CsKMgSe2 in #115, at p = 1.5 GPa / DFT (r2SCAN) / a 4.766 angstrom / unit-cell parameter c 7.158 angstrom / D_calc 3.619 g/cm³ / average nearest-neighbor distance ⟨dNN⟩ 2.947 angstrom / distance from potassium to the closest atom in its first coordination shell 3.312 angstrom / longest K bond length in the first coordination shell 3.370 angstrom